First-principles data

(100) tetragonal CuNiCoMo surface [I-4m2], 3.6 Å thick layer | PET-OMAD-S (machine-learned potential) | surface energy σ 2.3 J m-2
(110) zinc-blende BAs surface, 16.9 Å thick layer | LAK (remark: doubtful: it includes the strain energy of another functional's geometry) | surface energy σ 1.6 J m-2
In3Al2As2Sb3 [Imm2], (100) surface, 6.7 Å film | SevenNet-l3i5 (machine-learned potential) | surface energy σ 0.4 J m-2
(11-20) trigonal MgGeN2 surface [P3m1], 8.1 Å thick layer | PBE | surface energy σ 1.1 J m-2
(11-20) hexagonal Nb2CN surface [P-6m2], 7.4 Å thick layer | optB88-vdW (remark: doubtful: it includes the strain energy of another functional's geometry) | surface energy σ 3.1 J m-2
(010) monoclinic ordered Hf0.5Ti0.5Si surface [P2_1/m], 3.7 Å thick layer | PBEsol (remark: doubtful: it includes the strain energy of another functional's geometry) | surface energy σ 2.1 J m-2
(100) tetragonal AlGa2As2Sb surface [I-4m2], 4.2 Å thick layer | PET-OMat-S+D3(BJ) (machine-learned potential) | surface energy σ 0.7 J m-2
(110) tetragonal ThCl4 surface [I4_1/amd], 9.0 Å thick layer | r2SCAN+rVV10 (remark: doubtful: it includes the strain energy of another functional's geometry) | surface energy σ 0.4 J m-2
(11-20) hexagonal ScP surface [P6_3/mmc], 5.5 Å thick layer | PET-MAD-S 1.6 (machine-learned potential) | surface energy σ 1.6 J m-2
(001) monoclinic Hg2P3Cl surface [C2/c], 7.5 Å thick layer | PBE (remark: doubtful: it includes the strain energy of another functional's geometry) | surface energy σ 0.6 J m-2
(010) monoclinic Cu2PdPt surface [C2/m], 6.8 Å thick layer | SevenNet-l3i5 (machine-learned potential) | surface energy σ 1.6 J m-2
(010) monoclinic MoHfAs4 surface [Cm], 5.0 Å thick layer | optB88-vdW (remark: doubtful: it includes the strain energy of another functional's geometry) | surface energy σ 1.6 J m-2
ZnSnSb2 [I-42d], (110) surface, 6.7 Å film | revPBE+D3(BJ) (remark: doubtful: it includes the strain energy of another functional's geometry) | surface energy σ 0.7 J m-2
(010) orthorhombic NiCoGeSi surface [Pmc2_1], 11.6 Å thick layer | MACE-MPA-0 (machine-learned potential) | surface energy σ 2.1 J m-2
(001) rock-salt TiN surface [Fm-3m], 8.3 Å thick layer | PBE | surface energy σ 1.3 J m-2
(100) orthorhombic PdSe2 surface [Pbca], 9.5 Å thick layer | PET-MAD-S 1.6 (machine-learned potential) | surface energy σ 0.2 J m-2
(110) thortveitite-type Cd2As2O7 surface, 16.7 Å thick layer | PBE | surface energy σ 0.3 J m-2
AgCuS [Cmcm], (010) surface, 6.8 Å film | PET-OMAD-S+D3(BJ) (machine-learned potential) | surface energy σ 0.8 J m-2
(010) orthorhombic ordered PbZr0.5Ti0.5O3 surface [Amm2], 16.0 Å thick layer | SevenNet-l3i5 (machine-learned potential) | surface energy σ 0.6 J m-2
(11-20) trigonal InScYN3 surface [P3m1], 8.4 Å thick layer | PET-OMAD-S (machine-learned potential) | surface energy σ 2.1 J m-2
(010) monoclinic ordered Ga0.8Al0.2As0.8Sb0.2 surface [Cm], 8.2 Å thick layer | r2SCAN (remark: doubtful: it includes the strain energy of another functional's geometry) | surface energy σ 0.7 J m-2
(11-20) trigonal In2NP surface [P3m1], 3.9 Å thick layer | WC | surface energy σ 0.5 J m-2
(11-20) rhombohedral AgCo surface [R-3m], 6.7 Å thick layer | PBEsol | surface energy σ 1.4 J m-2
(11-20) rhombohedral AlInCdO4 surface [R3m], 8.4 Å thick layer | PW91 (remark: doubtful: it includes the strain energy of another functional's geometry) | surface energy σ 0.9 J m-2